{"formula": "Cu2CoIrS4", "sg": "Pm", "xc": "r2SCANh", "remark": "doubtful", "mixing energy relative to CuIrS2 and CuCoS2 in the P21/m structure [meV atom⁻¹]": 10.16}